DFT results

According to r2SCAN+rVV10, the reaction O-MoCl4* + BEt3 → O-MoEtCl3* + BEt2Cl (ligand swap with a co-reactant; following O-H* + MoCl5 → O-MoCl4* + HCl; the grafted Mo is bonded to one O of the surface) on α-cristobalite SiO2(101) with single silanols (one OH per surface Si) at 4.9 per nm² (1.63 nm² slab cell) has a length of the newly formed Mo-C bond in the product of 2.12 Å.